{"compound": "Pt3PdGeSi3", "space_group": "Pm, no. 6", "system": "+2% [010] uniaxial strain, lateral dimensions fixed", "method": "r2SCAN", "average nearest-neighbor distance [Å]": 2.437, "distance from platinum to the closest atom in its first coordination shell [Å]": 2.413, "longest Pt bond length in the first coordination shell [Å]": 3.050}
{"compound": "cubic perovskite cesium tin tribromide", "method": "PET-MAD-S 1.6+D3(BJ) (machine-learned potential)", "K_0 [GPa]": 23}